harmonic transition-state theory on RPBE//rev-vdW-DF2 gives the reaction AlCpCl* → AlCl* + (Cp)* on Al-terminated Ni2Al3(10-11) (remark: the saddle has no imaginary mode on a rigid slab) a log10 of the forward rate constant in s⁻¹ (200 °C) of 9.5, a log10 of the forward rate constant in s⁻¹ (300 °C) of 10.3, a log10 of the forward rate constant in s⁻¹ (400 °C) of 10.9 and a log10 of the backward rate constant in s⁻¹ (300 °C, per site at unit coverages) of 2.2.

harmonic transition-state theory on r2SCAN+rVV10//rev-vdW-DF2 predicts that (CH₃)₂NNH₂(ads) → CH₃N(CH₂)NH₂(ads) + H(ads) on Ir(111) at a CO precoverage of 7.8 nm⁻² (simulation cell of 1.03 nm² in the surface plane) (remark: the same calculation in rev-vdW-DF2 missed its lab check on clean surfaces' barriers; the layer rearranges into a higher form than its reference, and a lower one may exist; may be too fast, as any rise to the separated fragments isn't counted) has a log10 of the forward rate constant in s⁻¹ (200 °C) of 2.6, a log10 of the forward rate constant in s⁻¹ (300 °C) of 4.4 and a log10 of the forward rate constant in s⁻¹ (400 °C) of 5.7.

harmonic transition-state theory on optB88-vdW//rev-vdW-DF2 gives the elementary step Ru(CH₃CH(CH₂)CH₃)Cl₃* + H* → RuCl₃* + CH₃CH(CH₃)CH₃* over RuAl(110) with mixed Al/Ru termination (remark: the same calculation in rev-vdW-DF2 missed its lab check on barriers) a log10 of the forward rate constant in s⁻¹ (200 °C, per site at unit coverages) of 3.7, a log10 of the forward rate constant in s⁻¹ (300 °C, per site at unit coverages) of 5.5, a log10 of the forward rate constant in s⁻¹ (400 °C, per site at unit coverages) of 6.7 and a log10 of the backward rate constant in s⁻¹ (300 °C, per site at unit coverages) of 8.6.

harmonic transition-state theory on RPBE//rev-vdW-DF2 gives CH₃CCHC(ads) → CH₂CCHC(ads) + H(ads) on Al/Cu-terminated θ-CuAl₂(101) a log10 of the forward rate constant in s⁻¹ (200 °C) of -3.1, a log10 of the forward rate constant in s⁻¹ (300 °C) of -0.3, a log10 of the forward rate constant in s⁻¹ (400 °C) of 1.7 and a log10 of the backward rate constant in s⁻¹ (300 °C, per site at unit coverages) of 6.3.